Relaxed structures from a DFT study of Co on Mo's site beside an adatom of H in free-standing monolayer 2H-MoS2

They can include metastable forms and reference structures, such as a clean host or a free molecule. Learned potentials proposed many of the starting structures, and made any amorphous part.

A slab (CoHMo35S72, charge +1, net moment 1 μB), relaxed in r2SCAN+rVV10:
109
Lattice="19.0338 0 0 -9.5169 16.4837 0 0 0 19" pbc="T T F"
S 0.007 1.788 7.342
S 3.199 1.844 7.298
S 6.367 1.839 7.325
S -1.598 4.554 7.349
S 1.584 4.579 7.322
S 4.769 4.591 7.33
S 7.938 4.591 7.347
S -0.001 7.316 7.345
S 3.177 7.328 7.347
S -1.582 10.063 7.347
S -6.346 12.815 7.343
S -3.155 12.807 7.333
S -7.842 15.551 7.274
S -4.697 15.551 7.299
S -1.561 15.564 7.338
S 9.527 1.836 7.354
S 12.685 1.827 7.39
S 15.834 1.785 7.428
S 11.101 4.583 7.363
S 14.264 4.566 7.373
S -3.179 7.314 7.353
S 6.351 7.341 7.356
S 9.513 7.34 7.362
S 12.68 7.33 7.359
S -4.764 10.069 7.35
S 1.595 10.073 7.358
S 4.768 10.088 7.378
S 7.931 10.098 7.388
S 11.083 10.091 7.366
S 0.016 12.816 7.355
S 3.19 12.829 7.396
S 9.459 12.87 7.416
S 1.599 15.567 7.375
S 4.779 15.575 7.447
S 6.361 12.863 7.45
S 8.064 15.679 7.724
Co 0.389 0.084 8.715
Mo -6.286 16.468 8.837
Mo 6.363 0.003 8.881
Mo 9.515 0.002 8.912
Mo 1.59 2.739 8.857
Mo 4.772 2.749 8.873
Mo 17.415 2.741 8.921
Mo 7.933 2.753 8.899
Mo 11.093 2.755 8.927
Mo 0.001 5.475 8.894
Mo 3.172 5.482 8.89
Mo 6.346 5.5 8.901
Mo 9.515 5.504 8.914
Mo 12.682 5.503 8.921
Mo 15.858 5.486 8.914
Mo -1.587 8.231 8.903
Mo 1.586 8.231 8.904
Mo 4.759 8.238 8.915
Mo 7.931 8.25 8.926
Mo 14.272 8.241 8.91
Mo 11.099 8.253 8.919
Mo -3.171 10.984 8.899
Mo 0 10.981 8.909
Mo 3.169 10.983 8.933
Mo 9.519 11.009 8.947
Mo 12.685 10.992 8.908
Mo -4.738 13.737 8.88
Mo -1.581 13.732 8.898
Mo 1.581 13.734 8.932
Mo -7.913 13.764 8.898
Mo 12.665 0.004 8.961
Mo 14.255 2.754 8.956
Mo 6.343 10.987 8.958
Mo 4.744 13.737 8.991
Mo 15.785 0.014 9.081
Mo 7.904 13.735 9.065
S -0.007 1.673 10.321
S -7.94 15.629 10.335
S 3.179 1.819 10.409
S 6.343 1.833 10.442
S 1.584 4.541 10.439
S 4.758 4.568 10.444
S -6.325 12.84 10.445
S -4.738 15.569 10.433
S 9.499 1.836 10.47
S 12.655 1.849 10.507
S 15.841 1.888 10.544
S -1.572 4.572 10.466
S 7.925 4.581 10.461
S 11.092 4.592 10.478
S 14.265 4.604 10.487
S -3.171 7.323 10.465
S 0 7.307 10.454
S 3.166 7.304 10.458
S 6.342 7.319 10.471
S 9.517 7.33 10.476
S 12.687 7.337 10.473
S 4.744 10.049 10.49
S -4.756 10.077 10.461
S -1.59 10.063 10.459
S 1.574 10.054 10.471
S 7.94 10.066 10.5
S 11.115 10.08 10.483
S -3.169 12.818 10.45
S -0.016 12.81 10.469
S 3.137 12.799 10.509
S 9.555 12.837 10.523
S -1.592 15.566 10.454
S 1.547 15.564 10.493
S 6.301 12.77 10.553
S 4.658 15.56 10.569
S 7.797 15.525 10.791
H 6.962 15.017 11.726

A slab (CoHMo35S72, charge +1, net moment 1 μB), relaxed in r2SCAN+rVV10:
109
Lattice="19.0338 0 0 -9.5169 16.4837 0 0 0 19" pbc="T T F"
S 9.526 1.837 7.75
S 6.343 7.31 7.74
S 9.525 7.309 7.732
S 12.701 7.308 7.743
S 7.926 10.045 7.709
S -4.758 10.066 7.733
S -1.591 10.066 7.745
S 1.574 10.063 7.741
S 4.742 10.051 7.722
S 11.11 10.053 7.716
S -6.344 12.82 7.709
S -3.181 12.828 7.733
S -0.011 12.823 7.734
S 3.152 12.814 7.719
S 6.3 12.773 7.685
S 9.515 12.786 7.685
S 7.874 15.496 7.669
S -7.972 15.582 7.739
S -4.775 15.592 7.741
S -1.593 15.581 7.743
S 1.586 15.577 7.739
S 4.757 15.573 7.734
S 6.335 1.847 7.766
S 12.721 1.84 7.759
S 3.135 1.881 7.832
S 15.948 1.857 7.82
S 1.578 4.556 7.849
S 4.755 4.58 7.782
S 7.935 4.574 7.752
S 11.12 4.571 7.751
S 14.301 4.56 7.782
S -3.162 7.308 7.767
S -0.001 7.305 7.789
S 3.164 7.315 7.762
S -1.551 4.539 7.855
S 0.033 1.654 8.161
Co 9.391 16.085 9.114
Mo 7.887 13.684 9.226
Mo 11.092 13.729 9.247
Mo 3.187 0.029 9.317
Mo 6.339 0.006 9.306
Mo 9.518 0.002 9.3
Mo 12.695 0.001 9.299
Mo 7.942 2.748 9.312
Mo 11.117 2.743 9.31
Mo 14.297 2.732 9.345
Mo 6.357 5.497 9.315
Mo 9.527 5.489 9.301
Mo 12.698 5.487 9.315
Mo 4.762 8.241 9.297
Mo 7.936 8.233 9.283
Mo 11.108 8.233 9.286
Mo 14.272 8.242 9.302
Mo -1.59 8.25 9.322
Mo 1.587 8.251 9.32
Mo -3.182 10.995 9.29
Mo -0.007 10.994 9.295
Mo 3.166 10.987 9.283
Mo 6.337 10.967 9.265
Mo 9.512 10.971 9.258
Mo 12.68 10.992 9.276
Mo -4.777 13.744 9.283
Mo -1.595 13.743 9.291
Mo 1.581 13.737 9.286
Mo 4.749 13.716 9.268
Mo 6.36 16.451 9.293
Mo 4.772 2.761 9.353
Mo -3.173 5.499 9.352
Mo 0.01 5.512 9.392
Mo 3.19 5.518 9.352
Mo -1.572 2.776 9.483
Mo 1.639 2.818 9.499
S 7.975 15.527 10.732
S -8.051 15.638 10.721
S 9.523 7.327 10.846
S -4.774 10.087 10.844
S 4.76 10.078 10.839
S 7.932 10.069 10.826
S 11.095 10.074 10.83
S -6.376 12.835 10.827
S -3.189 12.829 10.841
S -0.007 12.829 10.846
S 3.169 12.817 10.837
S 6.333 12.794 10.819
S 9.502 12.809 10.797
S 4.763 15.537 10.836
S 3.23 1.818 10.947
S 6.373 1.826 10.88
S 9.528 1.827 10.863
S 12.69 1.816 10.875
S 15.862 1.785 10.928
S 4.793 4.601 10.898
S 7.949 4.581 10.866
S 11.107 4.575 10.865
S 14.264 4.574 10.893
S 6.358 7.338 10.855
S 12.685 7.331 10.858
S -3.187 7.355 10.88
S -0.001 7.378 10.902
S 3.192 7.368 10.881
S -1.597 10.096 10.858
S 1.586 10.095 10.856
S -4.767 15.555 10.859
S -1.588 15.567 10.855
S 1.589 15.562 10.851
S -1.616 4.663 10.959
S 1.641 4.697 10.975
H 0.056 0.89 11.233
S 0.033 2.234 11.331

A slab (CoHMo35S72, charge +1, net moment 3 μB), relaxed in r2SCAN+rVV10:
109
Lattice="19.0338 0 0 -9.5169 16.4837 0 0 0 19" pbc="T T F"
S 3.202 1.848 7.28
S 6.368 1.833 7.317
S 9.529 1.831 7.346
S 0.011 1.876 7.277
S -1.599 4.587 7.323
S 1.596 4.617 7.297
S 4.772 4.597 7.318
S 7.942 4.584 7.336
S -3.179 7.323 7.341
S -0.002 7.336 7.331
S 3.18 7.343 7.333
S 6.351 7.335 7.347
S 12.685 7.323 7.347
S -4.763 10.067 7.341
S -1.584 10.073 7.337
S -6.343 12.804 7.323
S -3.164 12.812 7.33
S 0.011 12.821 7.35
S -7.886 15.553 7.277
S -4.719 15.556 7.296
S -1.567 15.564 7.332
S 12.692 1.82 7.379
S 15.845 1.779 7.412
S 11.106 4.574 7.353
S 14.267 4.564 7.359
S 9.515 7.329 7.353
S 1.593 10.081 7.35
S 4.763 10.086 7.37
S 7.923 10.079 7.379
S 11.087 10.072 7.359
S 3.192 12.831 7.391
S 6.36 12.847 7.437
S 9.465 12.831 7.412
S 1.601 15.564 7.369
S 4.79 15.566 7.437
S 8.101 15.665 7.732
Co 0.429 0.247 8.698
Mo 1.596 2.779 8.827
Mo -6.311 16.474 8.826
Mo 6.354 -0.001 8.875
Mo 9.514 0 8.906
Mo 11.099 2.747 8.917
Mo 14.265 2.75 8.939
Mo 4.769 2.752 8.859
Mo 7.934 2.75 8.89
Mo 17.423 2.777 8.89
Mo -3.173 5.493 8.9
Mo 0.002 5.494 8.876
Mo 3.177 5.502 8.876
Mo 6.35 5.494 8.89
Mo 9.518 5.494 8.904
Mo 12.687 5.497 8.909
Mo -1.589 8.242 8.893
Mo 1.586 8.239 8.894
Mo 4.758 8.238 8.907
Mo 7.929 8.237 8.918
Mo 11.105 8.237 8.91
Mo 14.273 8.239 8.901
Mo -6.345 10.987 8.9
Mo -3.173 10.985 8.892
Mo -0.003 10.986 8.902
Mo 3.167 10.983 8.927
Mo 9.515 10.977 8.94
Mo -4.757 13.737 8.875
Mo -1.587 13.736 8.893
Mo 1.579 13.733 8.926
Mo 11.118 13.698 8.89
Mo 12.674 -0.001 8.952
Mo 6.337 10.975 8.952
Mo 4.752 13.732 8.986
Mo 15.799 0.002 9.064
Mo 7.902 13.68 9.064
S 0.011 1.737 10.307
S -8.005 15.623 10.308
S 3.173 1.83 10.391
S 6.339 1.832 10.431
S 1.589 4.566 10.423
S 4.757 4.572 10.432
S -0.001 7.318 10.442
S -3.179 12.822 10.442
S -4.767 15.575 10.422
S -1.598 15.568 10.449
S 9.502 1.834 10.461
S 12.668 1.846 10.494
S 15.863 1.886 10.517
S -1.569 4.59 10.452
S 7.927 4.576 10.453
S 11.098 4.583 10.467
S 14.272 4.599 10.473
S -3.17 7.327 10.455
S 3.167 7.314 10.45
S 6.34 7.31 10.462
S 9.52 7.318 10.467
S 12.693 7.327 10.465
S 4.739 10.044 10.485
S 7.933 10.046 10.495
S -4.756 10.074 10.454
S -1.592 10.069 10.453
S 1.571 10.058 10.464
S 11.12 10.059 10.473
S -6.325 12.829 10.452
S -0.02 12.814 10.464
S 3.139 12.8 10.502
S 9.566 12.793 10.517
S 1.552 15.564 10.484
S 6.297 12.751 10.56
S 4.675 15.56 10.56
S 7.832 15.51 10.748
H 7.021 15.042 11.723

A slab (CoHMo35S72, charge +1, net moment 3 μB), relaxed in r2SCAN+rVV10:
109
Lattice="19.0338 0 0 -9.5169 16.4837 0 0 0 19" pbc="T T F"
S 6.338 7.31 7.749
S 9.517 7.308 7.739
S 7.922 10.047 7.718
S 11.114 10.047 7.72
S -4.746 10.057 7.735
S 4.745 10.056 7.733
S -6.316 12.79 7.702
S -3.163 12.819 7.735
S 0 12.82 7.741
S 3.163 12.819 7.734
S 6.316 12.79 7.698
S 9.517 12.781 7.685
S -7.9 15.532 7.692
S 7.9 15.536 7.69
S -4.748 15.577 7.733
S -1.585 15.577 7.748
S 1.586 15.577 7.748
S 4.748 15.578 7.732
S 6.331 1.845 7.77
S 9.517 1.836 7.755
S 12.703 1.845 7.771
S 3.123 1.873 7.834
S 15.911 1.873 7.835
S 4.745 4.577 7.789
S 7.925 4.574 7.759
S 11.109 4.574 7.76
S 14.289 4.577 7.79
S -3.161 7.314 7.775
S 0 7.302 7.803
S 3.161 7.314 7.774
S 12.696 7.311 7.751
S -1.581 10.064 7.754
S 1.581 10.064 7.753
S -1.564 4.549 7.859
S 1.565 4.549 7.859
S 0.003 1.626 8.188
Co 9.517 15.977 9.112
Mo -7.908 13.702 9.236
Mo 7.907 13.702 9.232
Mo 3.211 0.005 9.305
Mo 6.344 0 9.309
Mo 9.517 0.002 9.308
Mo 12.69 0 9.309
Mo 15.822 0.004 9.303
Mo 7.933 2.746 9.318
Mo 11.1 2.745 9.318
Mo 6.347 5.495 9.323
Mo 9.517 5.49 9.309
Mo 12.687 5.495 9.324
Mo -4.76 8.243 9.31
Mo 4.761 8.243 9.308
Mo 7.933 8.233 9.292
Mo 11.101 8.233 9.293
Mo -1.588 8.252 9.333
Mo 1.588 8.252 9.332
Mo -6.339 10.977 9.278
Mo -3.174 10.99 9.297
Mo 0 10.995 9.306
Mo 3.174 10.99 9.295
Mo 6.339 10.977 9.276
Mo 9.518 10.97 9.262
Mo -4.76 13.732 9.282
Mo -1.584 13.739 9.297
Mo 1.584 13.739 9.297
Mo 4.762 13.733 9.28
Mo 4.762 2.753 9.354
Mo 14.273 2.753 9.355
Mo -3.181 5.511 9.362
Mo 0.001 5.507 9.405
Mo 3.181 5.512 9.362
Mo -1.616 2.808 9.5
Mo 1.617 2.807 9.501
S -8 15.588 10.725
S 8.006 15.586 10.722
S 7.934 10.073 10.832
S 11.099 10.072 10.834
S -6.355 12.816 10.829
S -3.177 12.823 10.847
S 3.179 12.824 10.845
S 6.355 12.815 10.826
S 9.516 12.808 10.797
S 3.217 1.799 10.939
S 6.364 1.822 10.883
S 9.517 1.826 10.873
S 12.67 1.822 10.883
S 15.818 1.798 10.938
S 4.783 4.591 10.904
S 7.938 4.579 10.873
S 11.096 4.579 10.874
S 14.251 4.591 10.905
S 6.355 7.336 10.865
S 9.517 7.327 10.856
S 12.679 7.336 10.865
S -3.189 7.363 10.891
S 0 7.376 10.912
S 3.19 7.363 10.891
S -4.765 10.082 10.853
S -1.591 10.097 10.868
S 1.592 10.097 10.868
S 4.765 10.082 10.851
S 0 12.828 10.857
S -4.754 15.543 10.861
S 4.755 15.542 10.861
S -1.585 15.564 10.861
S 1.586 15.563 10.861
S -1.631 4.679 10.984
S 1.632 4.68 10.984
H 0.004 0.862 11.18
S 0 2.204 11.315

A slab (CoHMo35S72, charge +2), relaxed in HSE06:
109
Lattice="18.902 0 0 -9.451 16.3696 0 0 0 19" pbc="T T F"
S 9.451 1.824 7.738
S 7.869 4.539 7.741
S 11.032 4.539 7.741
S 6.295 7.255 7.733
S 9.451 7.254 7.723
S 12.607 7.255 7.732
S -4.721 9.988 7.719
S -1.574 9.995 7.734
S 1.574 9.995 7.734
S 4.721 9.988 7.719
S 7.871 9.975 7.705
S 11.031 9.975 7.705
S -6.286 12.707 7.693
S -3.148 12.732 7.715
S 0 12.735 7.723
S 3.148 12.732 7.715
S 6.286 12.707 7.693
S 9.451 12.687 7.675
S -7.877 15.431 7.691
S 7.877 15.431 7.691
S -4.741 15.474 7.731
S -1.582 15.472 7.73
S 1.582 15.472 7.73
S 4.741 15.474 7.731
S 6.276 1.832 7.751
S 12.626 1.832 7.75
S 3.074 1.855 7.824
S 15.829 1.855 7.824
S -1.555 4.524 7.847
S 1.556 4.524 7.847
S 4.711 4.532 7.775
S 14.191 4.532 7.774
S -3.144 7.261 7.756
S 0 7.259 7.781
S 3.144 7.261 7.756
S 0 1.701 8.116
Co 9.451 16.044 9.089
Mo 9.451 10.891 9.246
Mo 7.877 13.612 9.223
Mo 11.025 13.612 9.223
Mo 6.289 0.008 9.283
Mo 9.451 0.003 9.28
Mo 12.613 0.008 9.283
Mo 4.717 2.719 9.333
Mo 7.872 2.724 9.293
Mo 11.03 2.724 9.292
Mo 14.185 2.719 9.333
Mo 9.451 5.447 9.284
Mo 3.161 5.469 9.337
Mo 6.302 5.451 9.299
Mo 12.6 5.451 9.299
Mo 15.741 5.469 9.337
Mo -1.579 8.195 9.305
Mo 1.579 8.195 9.305
Mo 4.731 8.184 9.284
Mo 7.877 8.172 9.27
Mo 11.025 8.172 9.269
Mo 14.171 8.183 9.284
Mo -3.155 10.916 9.27
Mo 0 10.919 9.277
Mo 3.155 10.916 9.27
Mo 6.305 10.901 9.256
Mo 12.597 10.901 9.256
Mo -4.733 13.635 9.259
Mo -1.58 13.645 9.269
Mo 1.58 13.645 9.269
Mo 4.733 13.635 9.259
Mo -6.323 16.349 9.293
Mo 6.323 16.349 9.293
Mo 0 5.481 9.378
Mo -1.587 2.789 9.482
Mo 1.587 2.789 9.482
S -7.958 15.474 10.71
S 7.958 15.475 10.711
S 9.451 1.812 10.837
S 7.883 4.543 10.842
S 11.019 4.543 10.842
S 6.311 7.28 10.834
S 9.451 7.272 10.824
S 12.591 7.28 10.834
S -4.736 10.012 10.818
S -1.582 10.028 10.832
S 1.582 10.029 10.832
S 4.736 10.012 10.818
S 7.88 9.996 10.807
S 11.022 9.996 10.807
S -6.315 12.723 10.798
S -3.158 12.735 10.815
S 0 12.742 10.819
S 3.158 12.735 10.815
S 6.315 12.723 10.798
S 9.451 12.713 10.783
S -4.733 15.438 10.82
S 4.733 15.438 10.82
S -1.579 15.458 10.824
S 1.579 15.458 10.824
S 3.168 1.791 10.919
S 6.313 1.806 10.855
S 12.589 1.806 10.854
S 15.735 1.791 10.919
S 4.75 4.551 10.872
S 14.152 4.551 10.872
S -1.62 4.661 10.945
S 1.62 4.661 10.946
S -3.17 7.312 10.857
S 0 7.334 10.88
S 3.17 7.312 10.858
H 0 0.927 11.311
S 0 2.27 11.325

A slab (CoHMo35S72, charge +1, net moment 1 μB), relaxed in HSE06:
109
Lattice="18.902 0 0 -9.451 16.3696 0 0 0 19" pbc="T T F"
S 9.46 7.257 7.748
S -4.726 9.996 7.749
S 4.707 9.98 7.738
S 7.871 9.975 7.726
S 11.034 9.983 7.733
S -6.303 12.731 7.728
S 3.128 12.722 7.735
S 6.253 12.679 7.703
S 9.45 12.696 7.702
S 7.804 15.38 7.678
S 6.294 1.834 7.783
S 9.461 1.823 7.765
S 12.634 1.825 7.774
S 15.843 1.843 7.838
S 4.723 4.549 7.799
S 7.882 4.542 7.768
S 11.044 4.538 7.767
S 14.205 4.527 7.799
S -3.14 7.258 7.784
S -0.001 7.255 7.807
S 3.142 7.266 7.778
S 6.3 7.259 7.756
S 12.615 7.256 7.759
S -1.581 9.996 7.762
S 1.562 9.992 7.758
S -3.16 12.738 7.75
S -0.012 12.733 7.751
S -7.916 15.479 7.755
S -4.738 15.482 7.756
S -1.582 15.471 7.759
S 1.574 15.467 7.755
S 4.72 15.461 7.752
S 3.116 1.867 7.852
S -1.54 4.51 7.872
S 1.569 4.528 7.865
S 0.035 1.644 8.18
Co 9.316 15.964 9.122
Mo 7.832 13.586 9.235
Mo 3.169 0.024 9.324
Mo 6.297 0.005 9.315
Mo 9.452 0.001 9.307
Mo 12.606 -0.001 9.306
Mo 7.889 2.728 9.319
Mo 11.042 2.723 9.317
Mo 9.463 5.45 9.309
Mo 12.611 5.448 9.323
Mo 6.314 5.459 9.323
Mo -1.579 8.193 9.331
Mo 1.576 8.194 9.329
Mo 4.729 8.184 9.305
Mo 7.882 8.175 9.291
Mo 11.032 8.175 9.294
Mo 14.174 8.185 9.311
Mo -3.16 10.918 9.3
Mo -0.008 10.917 9.304
Mo 3.143 10.91 9.292
Mo 6.291 10.888 9.274
Mo 9.446 10.894 9.267
Mo 12.593 10.916 9.285
Mo -4.745 13.649 9.293
Mo -1.584 13.647 9.299
Mo 1.569 13.64 9.295
Mo 4.712 13.618 9.277
Mo 11.01 13.633 9.256
Mo 6.318 16.327 9.301
Mo 4.742 2.742 9.361
Mo 14.199 2.71 9.352
Mo -3.149 5.461 9.361
Mo 0.01 5.475 9.402
Mo 3.169 5.482 9.361
Mo -1.561 2.763 9.492
Mo 1.631 2.808 9.51
S 7.905 15.409 10.739
S -7.994 15.533 10.725
S 9.458 7.276 10.846
S -4.741 10.017 10.845
S 4.726 10.007 10.84
S 7.877 9.998 10.827
S 11.018 10.004 10.83
S -6.334 12.745 10.828
S -3.167 12.739 10.842
S -0.007 12.739 10.847
S 3.145 12.726 10.838
S 6.287 12.7 10.82
S 9.435 12.719 10.8
S 4.726 15.427 10.835
S 3.214 1.802 10.945
S 6.332 1.813 10.88
S 9.464 1.813 10.863
S 12.603 1.801 10.875
S 15.754 1.772 10.927
S 7.896 4.549 10.866
S 11.031 4.543 10.865
S 14.166 4.54 10.892
S 4.762 4.571 10.898
S -3.166 7.305 10.881
S 0 7.328 10.903
S 3.171 7.318 10.882
S 6.315 7.287 10.855
S 12.597 7.279 10.858
S -1.587 10.026 10.86
S 1.574 10.025 10.857
S -4.731 15.446 10.861
S -1.576 15.458 10.855
S 1.577 15.453 10.85
S -1.604 4.635 10.962
S 1.633 4.672 10.98
H 0.063 0.886 11.24
S 0.037 2.229 11.322

A slab (CoHMo35S72, charge +1, net moment 3 μB), relaxed in HSE06:
109
Lattice="18.902 0 0 -9.451 16.3696 0 0 0 19" pbc="T T F"
S 3.18 1.836 7.293
S 6.325 1.823 7.328
S 0.01 1.888 7.286
S -1.591 4.571 7.327
S 1.588 4.598 7.305
S 4.741 4.566 7.328
S 7.886 4.553 7.348
S -3.157 7.278 7.35
S 0 7.291 7.34
S 3.159 7.296 7.343
S -4.726 9.996 7.35
S -1.571 10.006 7.348
S -6.287 12.706 7.327
S -3.137 12.724 7.34
S -7.811 15.434 7.286
S -4.675 15.446 7.306
S -1.553 15.457 7.343
S 9.463 1.819 7.357
S 12.601 1.809 7.389
S 15.731 1.772 7.422
S 11.028 4.544 7.363
S 14.167 4.537 7.368
S 6.307 7.285 7.357
S 9.449 7.278 7.363
S 12.597 7.273 7.357
S 1.583 10.015 7.36
S 4.731 10.015 7.38
S 7.868 10.007 7.388
S 11.013 10 7.367
S 0.014 12.733 7.36
S 3.168 12.742 7.402
S 9.401 12.737 7.422
S 6.309 12.752 7.444
S 1.588 15.458 7.38
S 4.747 15.457 7.445
S 8.013 15.539 7.722
Co 0.431 0.249 8.707
Mo 1.59 2.779 8.83
Mo -6.249 16.357 8.83
Mo 6.314 0 8.878
Mo 9.449 0.001 8.909
Mo 4.737 2.735 8.862
Mo 7.88 2.731 8.893
Mo 11.021 2.73 8.919
Mo 14.162 2.736 8.94
Mo -1.603 2.78 8.885
Mo -3.153 5.463 8.901
Mo 0.002 5.464 8.877
Mo 3.158 5.468 8.878
Mo 6.305 5.458 8.893
Mo 9.452 5.457 8.906
Mo 12.599 5.46 8.911
Mo -4.727 8.184 8.902
Mo -1.577 8.187 8.894
Mo 1.577 8.187 8.896
Mo 4.726 8.182 8.909
Mo 7.875 8.179 8.919
Mo 11.028 8.18 8.911
Mo -6.296 10.907 8.901
Mo -3.149 10.91 8.894
Mo -0.001 10.912 8.905
Mo 3.146 10.908 8.93
Mo 9.451 10.896 8.94
Mo -7.845 13.591 8.885
Mo -4.718 13.64 8.877
Mo -1.572 13.641 8.896
Mo 1.569 13.64 8.93
Mo 12.583 0 8.955
Mo 6.292 10.897 8.954
Mo 4.717 13.636 8.988
Mo 15.676 0 9.062
Mo 7.839 13.575 9.061
S 0.01 1.752 10.303
S -7.929 15.502 10.303
S 3.15 1.818 10.385
S 6.295 1.821 10.427
S 1.58 4.548 10.419
S 4.725 4.541 10.427
S 7.872 4.545 10.447
S -1.561 4.569 10.446
S -3.148 7.281 10.448
S 0 7.272 10.436
S 3.146 7.267 10.444
S -4.719 10.003 10.448
S -1.579 10.001 10.447
S -6.274 12.733 10.446
S -3.153 12.733 10.436
S -4.722 15.464 10.419
S -1.585 15.46 10.445
S 9.437 1.823 10.457
S 12.578 1.836 10.488
S 15.752 1.88 10.503
S 11.021 4.554 10.461
S 14.173 4.571 10.466
S 6.297 7.261 10.456
S 9.455 7.267 10.461
S 12.605 7.277 10.458
S 1.561 9.991 10.459
S 4.707 9.974 10.48
S 7.879 9.975 10.487
S 11.046 9.988 10.466
S -0.017 12.726 10.459
S 3.116 12.712 10.497
S 9.504 12.7 10.503
S 1.54 15.458 10.48
S 6.249 12.659 10.555
S 4.637 15.451 10.555
S 7.77 15.398 10.721
H 6.978 14.94 11.714

A slab (CoHMo35S72, charge +1, net moment 3 μB), relaxed in HSE06:
109
Lattice="18.902 0 0 -9.451 16.3696 0 0 0 19" pbc="T T F"
S 4.711 9.984 7.749
S 7.867 9.977 7.734
S 11.036 9.977 7.735
S -6.263 12.694 7.715
S -3.137 12.726 7.749
S 3.138 12.726 7.749
S 6.263 12.694 7.714
S 9.451 12.694 7.702
S -7.825 15.416 7.705
S 7.824 15.418 7.706
S -4.7 15.464 7.741
S 4.7 15.465 7.742
S 6.292 1.832 7.783
S 9.451 1.823 7.77
S 12.611 1.832 7.784
S 3.108 1.862 7.849
S 15.793 1.862 7.85
S 4.715 4.547 7.803
S 7.872 4.543 7.774
S 11.031 4.543 7.774
S 14.188 4.547 7.804
S -3.14 7.264 7.79
S 0 7.252 7.818
S 3.141 7.264 7.789
S 6.294 7.26 7.765
S 9.451 7.259 7.755
S 12.608 7.26 7.765
S -4.711 9.985 7.75
S -1.569 9.991 7.769
S 1.569 9.991 7.768
S 0 12.729 7.757
S -1.57 15.466 7.761
S 1.571 15.466 7.761
S -1.556 4.524 7.871
S 1.556 4.524 7.871
S 0.001 1.655 8.174
Co 9.452 15.863 9.127
Mo -7.84 13.596 9.243
Mo 7.84 13.595 9.242
Mo 3.21 -0.002 9.305
Mo 9.451 0.001 9.314
Mo 7.88 2.727 9.324
Mo 11.023 2.727 9.324
Mo 6.305 5.458 9.33
Mo 9.451 5.453 9.316
Mo 12.597 5.458 9.33
Mo -1.577 8.193 9.34
Mo 1.578 8.193 9.34
Mo 4.728 8.185 9.316
Mo 7.877 8.176 9.299
Mo 11.026 8.177 9.3
Mo 14.174 8.185 9.317
Mo -3.149 10.911 9.304
Mo 0 10.916 9.313
Mo 3.149 10.911 9.303
Mo 6.294 10.898 9.284
Mo 9.451 10.895 9.269
Mo 12.608 10.898 9.285
Mo -4.722 13.635 9.288
Mo -1.572 13.642 9.304
Mo 1.572 13.642 9.304
Mo 4.722 13.635 9.287
Mo -3.144 16.368 9.314
Mo 3.144 16.368 9.315
Mo 6.24 16.368 9.305
Mo 4.735 2.735 9.359
Mo 14.167 2.735 9.36
Mo -3.16 5.475 9.368
Mo 0 5.471 9.411
Mo 3.16 5.475 9.368
Mo -1.611 2.797 9.502
Mo 1.611 2.797 9.502
S -7.925 15.471 10.724
S 7.929 15.469 10.723
S 7.88 10.002 10.833
S 11.022 10.002 10.833
S -6.301 12.72 10.829
S -3.153 12.732 10.846
S 3.153 12.732 10.845
S 6.301 12.72 10.828
S 9.451 12.722 10.795
S 3.202 1.785 10.931
S 6.324 1.808 10.881
S 9.451 1.814 10.87
S 12.578 1.809 10.881
S 15.7 1.785 10.931
S 7.885 4.548 10.872
S 11.017 4.548 10.872
S 4.753 4.561 10.902
S 14.15 4.561 10.902
S -3.168 7.312 10.891
S 0 7.325 10.912
S 3.169 7.312 10.89
S 6.312 7.285 10.864
S 9.451 7.278 10.854
S 12.591 7.285 10.865
S -4.73 10.01 10.852
S -1.579 10.025 10.868
S 1.58 10.025 10.868
S 4.731 10.01 10.851
S 0 12.737 10.856
S -4.71 15.433 10.861
S 4.711 15.432 10.862
S -1.571 15.454 10.86
S 1.571 15.454 10.86
S -1.622 4.651 10.982
S 1.622 4.651 10.982
H 0.001 0.859 11.191
S 0 2.201 11.298
